GLLB-SC predicts that a 2D form of AlSe (aluminium monoselenide) in C2/m (1L nanosheet) has a hole effective mass m_h* harmonically averaged over directions of 0.806 m0.
GGA-PBEsol predicts that a 2D form of BN (boron nitride) in P-6m2 (4 layers thick) has a hole effective mass m_h* harmonically averaged over directions of 0.905 m0.
GGA-PBEsol predicts that a 2D form of HfPtSSe3 in Cm (1L nanosheet) has a hole effective mass m_h* harmonically averaged over directions of 0.351 m0.
LDA predicts that Na4SeSO8 in F222 (remark: doubtful) has a hole effective mass m_h* harmonically averaged over directions of 4.123 m0.